Task: estimate the optB88-vdW//rev-vdW-DF2 result for the reaction Ru(acac)2(CO)2(g) + 2 CH3OH(g) → Ru(s) + 9/2 C2H4(g) + 3 CO2(g) + 2 HCHO(g) (acac: acetylacetonate) (remark: this method missed its lab check, putting depositions too far uphill).
Answer: ΔE_elec of reaction 4.48 eV, Gibbs reaction energy at 200 °C, all gases at 1 bar each -0.72 eV, Gibbs reaction energy at 300 °C, all gases at 1 bar each -1.67 eV and Gibbs reaction energy at 400 °C, all gases at 1 bar each -2.62 eV

Q: What does r2SCAN+rVV10//rev-vdW-DF2 give for the reaction Rh(CH2CHCHCH2)Cp(g) + 19/2 O2(g) → Rh(s) + 9 CO2(g) + 9/2 H2(g) + H2O(g) (remark: this method missed its lab check, putting depositions too far uphill)?
A: The ΔE_elec of reaction is -38.39 eV, the Gibbs reaction energy at 200 °C, all gases at 1 bar each is -40.91 eV, the Gibbs reaction energy at 300 °C, all gases at 1 bar each is -41.33 eV and the Gibbs reaction energy at 400 °C, all gases at 1 bar each is -41.78 eV.

Task: estimate the RPBE//rev-vdW-DF2 result for the net ALD cycle MoCl4 (g) + 4/3 (CH3)3CNH2 (g) → Mo (s) + 4/3 CH3C(CH2)CH3 (g) + 2/3 N2 (g) + 4 HCl (g) (remark: this method missed its lab check, putting depositions too far uphill).
Answer: ΔE_elec of reaction 2.23 eV, Gibbs reaction energy at 200 °C, all gases at 1 bar each -0.64 eV, Gibbs reaction energy at 300 °C, all gases at 1 bar each -1.14 eV and Gibbs reaction energy at 400 °C, all gases at 1 bar each -1.63 eV

Task: estimate the rev-vdW-DF2 result for the reaction Ir(C2H4)2Cp(g) + 37/4 O2(g) → Ir(s) + C2H4(g) + 7 CO2(g) + 9/2 H2O(g) (remark: this method missed its lab check, putting depositions too far uphill).
Answer: ΔE_elec of reaction -39.42 eV, Gibbs reaction energy at 200 °C, all gases at 1 bar each -40.55 eV, Gibbs reaction energy at 300 °C, all gases at 1 bar each -40.83 eV and Gibbs reaction energy at 400 °C, all gases at 1 bar each -41.12 eV